We ran r2SCAN on B₄Al₄P₆SbAs [Imm2, orthorhombic] and found that its energy of mixing from B2Al2P3As and B2Al2P3Sb in the Amm2 structure is 3.993 meV/atom.